Calculations on C4 Ge3 Si1 [Amm2, orthorhombic] with HSE12 (remark: doubtful: it includes the strain energy of another functional's geometry) yield a ΔE_mix vs. P42/mnm SiC and P42/mnm GeC of 9.751 meV per atom.